{"compound": "GaTaHfB3 (010)", "space_group": "Cmcm, #63", "method": "r2SCAN", "vacuum work function [eV]": 3.8}
{"compound": "InZnLa3S7", "space_group": "P63, #173", "method": "r2SCAN+rVV10", "theoretical density [g/cm3]": 4.77, "E_compound − E_competing phases [meV per atom]": 28, "cohesive energy [eV per atom]": 5.11}
{"compound": "Os4Ta3Li (112)", "space_group": "P4/mmm, #123", "method": "r2SCAN", "vacuum work function [eV]": 4.8}
{"compound": "Hg2Ba9Te9", "space_group": "P4/mmm, #123", "method": "r2SCAN+rVV10", "V/N [A^3/atom]": 41}